Calculated properties

- hafnium chromium phosphide (HfCrP) (#62), (001) surface plane, 3.7 Å thick film: PBEsol mean nearest-neighbour distance 2.440 Å, slab thickness between the outermost nuclei 2.359 Å, shortest interatomic distance 2.339 Å
- LaCrOSe2(010) (#12), 5.8 Å thick film: r2SCAN mean nearest-neighbour distance 2.287 Å, slab thickness between the outermost nuclei 4.465 Å, shortest interatomic distance 1.962 Å
- AgCu2 intermetallic, (11-20) slab, slab thickness ca. 8 Å, Miller indices {211} in the underlying cubic lattice, Al substitution at the outermost Ag positions: PBEsol mean nearest-neighbour distance 2.515 Å, z_max − z_min of the atomic positions 7.199 Å, dNN between a substituted site and the rest of the film 2.481 Å
- zircon-type EuCrO4(100), 7.3 Å thick film: PBEsol mean nearest-neighbour distance 1.772 Å, slab thickness between the outermost nuclei 6.213 Å, shortest interatomic distance 1.623 Å
- LaFeIrSi2 (I-4m2), (100) surface, 10.2 Å film: r2SCAN (remark: doubtful) mean nearest-neighbour distance 2.488 Å, slab thickness between the outermost nuclei 8.546 Å, shortest interatomic distance 2.298 Å
- Pt2AuSn4 intermetallic, (0001) slab, approximately 9 Å thick, indexed in the ordered unit cell, with Al on the outermost Sn sites: PBEsol mean nearest-neighbour distance 2.661 Å, z_max − z_min of the atomic positions 6.553 Å, dNN between a substituted site and the rest of the film 2.589 Å
- niobium telluride (Nb3Te2) (#139), 2D sheet, layer number N = 1: r2SCAN+D3(BJ) mean nearest-neighbour distance 2.882 Å, z_max − z_min of the atomic positions 5.978 Å, a 3.493 Å
- Sc5GeS5(010) (#12), 7.8 Å thick film: r2SCAN mean nearest-neighbour distance 2.549 Å, slab thickness between the outermost nuclei 5.750 Å, shortest interatomic distance 2.494 Å
- Si2GeN4(010) (#11), 7.4 Å thick film: r2SCAN mean nearest-neighbour distance 1.701 Å, slab thickness between the outermost nuclei 6.486 Å, shortest interatomic distance 1.599 Å
- CoCu3Al6 (P3m1), (11-20) surface, 4.1 Å film: r2SCAN mean nearest-neighbour distance 2.424 Å, slab thickness between the outermost nuclei 2.228 Å, shortest interatomic distance 2.338 Å
- Fe6Co5Ni intermetallic (#164), (10-10) surface plane, 10.3 Å thick film: PBEsol mean nearest-neighbour distance 2.345 Å, slab thickness between the outermost nuclei 8.993 Å, shortest interatomic distance 2.233 Å
- Ca6ZnAl intermetallic (#139), (100) surface plane, 13.2 Å thick film: r2SCAN mean nearest-neighbour distance 3.316 Å, slab thickness between the outermost nuclei 10.78 Å, shortest interatomic distance 3.057 Å
- strontium palladium copper arsenide (Sr2PdCuAs4), (110) slab, approximately 8 Å thick, indexed in the ordered unit cell, with Ni on the outermost Pd sites: PBEsol mean nearest-neighbour distance 2.554 Å, z_max − z_min of the atomic positions 6.484 Å, dNN between a substituted site and the rest of the film 2.241 Å
- lanthanum nickel germanide (La3Ni2Ge2) (#71), (010) surface plane, 8.6 Å thick film: r2SCAN mean nearest-neighbour distance 2.629 Å, slab thickness between the outermost nuclei 6.969 Å, shortest interatomic distance 2.355 Å
- cadmium zinc telluride (CdZn2Te3) (#36), (100) surface plane, 19.7 Å thick film: HSE06 mean nearest-neighbour distance 2.664 Å, slab thickness between the outermost nuclei 18.27 Å, shortest interatomic distance 2.578 Å
- YIr3 (C2/m), (100) surface, 8.6 Å film: r2SCAN mean nearest-neighbour distance 2.649 Å, slab thickness between the outermost nuclei 7.166 Å, shortest interatomic distance 2.461 Å
- CoPt5 intermetallic (#189), (10-10) surface plane, 16.4 Å thick film: r2SCAN mean nearest-neighbour distance 2.658 Å, slab thickness between the outermost nuclei 14.91 Å, shortest interatomic distance 2.541 Å
- BaBi3 (Pm-3m), (111) surface, 5.8 Å film: r2SCAN mean nearest-neighbour distance 3.259 Å, slab thickness between the outermost nuclei 3.552 Å, shortest interatomic distance 3.135 Å
- CoPtNi2Al2 intermetallic (#99), (110) surface plane, 6.0 Å thick film: PBEsol mean nearest-neighbour distance 2.407 Å, slab thickness between the outermost nuclei 4.325 Å, shortest interatomic distance 2.331 Å
- SrCa2In2Ge (Cmcm), (010) surface, 5.8 Å film: r2SCAN mean nearest-neighbour distance 3.040 Å, slab thickness between the outermost nuclei 4.021 Å, shortest interatomic distance 2.865 Å
- SrMgNiGa intermetallic (#160), (11-20) surface plane, 4.2 Å thick film: r2SCAN mean nearest-neighbour distance 2.561 Å, slab thickness between the outermost nuclei 2.498 Å, shortest interatomic distance 2.281 Å
- CaCuBi intermetallic (#186), (10-10) surface plane, 11.9 Å thick film: PBEsol mean nearest-neighbour distance 2.775 Å, slab thickness between the outermost nuclei 10.70 Å, shortest interatomic distance 2.552 Å
- Y2Cu2GeSn (P3m1), (11-20) surface, 4.4 Å film: r2SCAN mean nearest-neighbour distance 2.631 Å, slab thickness between the outermost nuclei 2.889 Å, shortest interatomic distance 2.494 Å
- Y4CN(110) (#74), 7.5 Å thick film: r2SCAN mean nearest-neighbour distance 2.378 Å, slab thickness between the outermost nuclei 5.235 Å, shortest interatomic distance 2.359 Å